monoclinic Cs₅UO₆ [C2/m] was studied in DFT (r2SCAN), where its computed band gap of the insulating spin channel equals 2.64 eV.

Within DFT (r2SCAN), Ti3Nb2Mo3 [Immm] is found to have a Ti 3d orbital occupancy per atom of 2.8, an occupied Ti 3d band centre relative to EF of -1.45 eV, a Nb 4d orbital occupancy per atom of 4.3, an occupied Nb 4d band centre relative to EF of -1.87 eV, a Mo 4d orbital occupancy per atom of 5.4 and an occupied Mo 4d band centre relative to EF of -1.78 eV.

CaAg2In5 [Immm] was studied in DFT (r2SCAN), where its shear modulus μ equals 18.7 GPa, its Young's modulus equals 50.2 GPa, its ν equals 0.34, its ρ equals 7.05 g/cc, its bulk modulus under hydrostatic loading equals 52.6 GPa and its universal anisotropy equals 0.29.

tetragonal RbInSnCl₄ [I4mm] was studied in hybrid DFT (HSE06), where its computed Eg equals 2.06 eV.